Calculated properties

* indium phosphide in F-43m, in tension along [110], other stresses relaxed: r2SCAN meta-GGA transverse strain (perpendicular to the load and to [001], at 26.2% tensile strain) 0.8 %, transverse strain (perpendicular to the load and to [001], at 27.5% tensile strain) 0.6 %
* SiCl$_{4}$ on Mo(110): detailed balance with unit sticking on r²SCAN+rVV10//rev-vdW-DF2 (remark: the same calculation in rev-vdW-DF2 missed its lab check on binding energies) log10 of the desorption rate constant in s⁻¹ (200 °C) 8.2, log10 of the desorption rate constant in s⁻¹ (300 °C) 9.5, log10 of the desorption rate constant in s⁻¹ (400 °C) 10.3
* the gas-phase reaction BH3(CO) → BH3 + CO: PBE0-D3(BJ) (remark: this method missed its lab check) bond dissociation enthalpy at 298 K 145.2 kJ/mol, reaction entropy at 298 K and 1 bar 136 J/(mol K)
* surface reaction CH$_{3}$NH$_{2}$_ads → CH$_{3}$NH_ads + H_ads on NiSi(111), Ni/Si termination: harmonic transition-state theory on RPBE//rev-vdW-DF2 log10 of the forward rate constant in s⁻¹ (200 °C) 6.0, log10 of the forward rate constant in s⁻¹ (300 °C) 7.2, log10 of the forward rate constant in s⁻¹ (400 °C) 8.1, log10 of the backward rate constant in s⁻¹ (300 °C, per site at unit coverages) 1.8, log10 of the reaction probability per collision from the gas (300 °C) -2.7